{"compound": "Cl5 Mn1 Mo1", "space_group": "C2/c", "method": "GW (G0W0@r2SCAN)", "calculated band gap [eV]": 3.12}
{"compound": "Cd1 O6 Se1 Ti1", "space_group": "P-31c", "method": "PET-MAD-S 1.6 (machine-learned potential)", "lowest optical phonon at the zone centre (negative if imaginary) [cm⁻¹]": 76.82}
{"compound": "Mg4 P2 Pb1 Sb2", "space_group": "P4/mmm", "method": "PBEsol", "remark": "doubtful: the average over energy may be far from the value at the Fermi level itself, and can even change the other way", "density of states within about 0.2 eV of the Fermi level [states/eV per atom]": 0.602}
{"compound": "Ni2 Pt1 Ru6", "space_group": "P-3m1", "system": "pressure: 3 GPa", "method": "HISS", "density of states within about 0.2 eV of the Fermi level [states/eV per atom]": 0.783}
{"compound": "Cu6SnGe", "space_group": "P4/mmm", "method": "rMS-RPBEl", "density of states within about 0.2 eV of the Fermi level [states/eV per atom]": 0.310}
{"compound": "Mg2CdHg2Te5", "space_group": "C222", "method": "optB88-vdW", "remark": "doubtful: it includes the strain energy of another functional's geometry", "formation energy [eV/atom]": -0.48}
{"compound": "Cl6 Fr2 Te1", "space_group": "Fm-3m", "method": "PBEsol", "static dielectric constant": 7.1}
{"compound": "cubic perovskite TlNiF3", "space_group": "Pm-3m", "system": "+1% biaxial strain parallel to (110)", "method": "r2SCAN", "calculated band gap [eV]": 2.71}
{"compound": "Cu1 Fe1 Ga2", "space_group": "P4/mmm", "system": "-2.4% [001] uniaxial strain", "method": "LDA", "remark": "doubtful: it relaxed to a cell whose proportions differ from the given one's by over 8%", "density of states within about 0.2 eV of the Fermi level [states/eV per atom]": 0.633, "mean Fermi velocity [10⁵ m/s]": 3.875, "largest spin moment on one atom [μB]": 0.000, "energy relative to the unstrained cell [meV/atom]": 2.851, "uniaxial stress, positive in tension [GPa]": -3.182}
{"compound": "Ca2Ag7AuP4", "space_group": "Pm", "system": "-1.2% biaxial strain in the (001) plane", "method": "r2SCAN", "lattice constant a [Å]": 7.788, "lattice constant b [Å]": 4.110, "lattice constant c [Å]": 8.072, "density [g/cm³]": 7.430, "mean distance to the nearest neighbour [Å]": 2.606, "shortest distance from P to its first shell of neighbours [Å]": 2.452}
{"compound": "MnCu2Zn", "space_group": "P4/mmm", "system": "-1% biaxial strain in the (001) plane", "method": "MACE-MPA-0 (machine-learned potential)", "remark": "doubtful: it relaxed to a cell whose proportions differ from the given one's by over 8%", "volume [Å³/atom]": 13.1}
{"compound": "Ni4 Ta1 V3", "space_group": "Pmm2", "method": "PET-OMat-S (machine-learned potential)", "shear modulus (Hill average) [GPa]": 68.47, "Young's modulus (Hill average) [GPa]": 184.1, "Poisson's ratio (Hill average)": 0.345, "longitudinal speed of sound in a polycrystal [km/s]": 5.572, "transverse speed of sound in a polycrystal [km/s]": 2.713, "elastic Debye temperature [K]": 389.1}